Computed values

BaZnO$_2$ [P3$_1$21, no. 152], -0.75% biaxial strain in the (0001) plane by GGA-PBE -> strain along the (0001) plane normal 0.781 %
B$_5$P$_3$As$_2$ [R3m, no. 160], +1% biaxial strain in the (0001) plane by r²SCAN -> strain along the (0001) plane normal -0.179 %
CrTiNbN$_3$ [P3m1, no. 156], -1% biaxial strain in the (0001) plane by GGA-PBEsol -> strain along the (0001) plane normal 0.953 %
Ti$_4$WC$_5$ [R-3m, no. 166], +1.6% biaxial strain in the (0001) plane by GGA-PBE -> strain along the (0001) plane normal -0.929 %
Ti3O [P312], -2% biaxial strain in the (0001) plane by GGA-PBEsol -> strain along the (0001) plane normal 1.185 %
Ca3Ag3PAs2 [P-6], +1.2% biaxial strain in the (0001) plane by GGA-PBEsol -> strain along the (0001) plane normal -0.881 %
millerite (NiS) [R3m], -1% biaxial strain in the (0001) plane by GGA-PBEsol -> strain along the (0001) plane normal 0.780 %
WSiC$_2$ [P3m1, no. 156], -3.6% biaxial strain in the (0001) plane by GGA-PBEsol -> strain along the (0001) plane normal 1.966 %
Cu$_2$ZnSnO$_4$ [P-3m1, no. 164], -1% biaxial strain in the (0001) plane by GGA-PBEsol -> strain along the (0001) plane normal 0.702 %
LiOsO$_3$ [R-3c, no. 167], +3% biaxial strain in the (0001) plane by r²SCAN -> strain along the (0001) plane normal -3.294 %
Y$_2$Sc$_5$N$_7$ [R-3m, no. 166], +3% biaxial strain in the (0001) plane by LDA -> strain along the (0001) plane normal -1.526 %
Sc$_2$SeTe$_2$ [P-6m2, no. 187], +2% biaxial strain in the (0001) plane by GGA-PBE -> strain along the (0001) plane normal -0.371 %